Computed values

Si₂H₆* dissociation to SiH₃SiH₂* + H* on the (100) face of Ni-terminated δ-Ni₂Si, axes chosen so that b < a < c, carrying 13.4 Si per nm², 1.05 nm² of surface per periodic cell by rev-vdW-DF2 (remark: this method missed its lab check on clean surfaces' barriers; the surface itself rearranges) => activation energy from the adsorbed reactant 0.49 eV, activation energy of the reverse reaction from the separately adsorbed products 1.88 eV, transition-state level on the energy profile, with the gas-phase reactant as zero 0.04 eV
the reaction H2* → 2 H* on Si-terminated Mo3Si(110) precovered with 8.9 Si per nm², 1.35 nm² cell by r²SCAN+rVV10//rev-vdW-DF2 (remark: the same calculation in rev-vdW-DF2 missed its lab check on clean surfaces' barriers; DFT didn't follow the whole path) => activation energy from the adsorbed reactant 0.37 eV, activation energy of the reverse reaction from the separately adsorbed products 1.42 eV, transition-state level on the energy profile, with the gas-phase reactant as zero 0.30 eV
HCOOH* → COOH* + H* on EtCp-precovered Mo(110) (2.3 EtCp/nm²), 1.75 nm² of surface per periodic cell by optB88-vdW//rev-vdW-DF2 (remark: the same calculation in rev-vdW-DF2 missed its lab check on clean surfaces' barriers; the barrier may be far too high, as the path may not begin at the reactant's lowest pose) => activation energy from the adsorbed reactant 0.51 eV, activation energy of the reverse reaction from the separately adsorbed products 0.76 eV
the reaction HfH(NH2)F* → HfH(NH2)* + F* on Hf/N-terminated HfN(100) by rev-vdW-DF2 (remark: this method missed its lab check) => activation energy from the adsorbed reactant 1.08 eV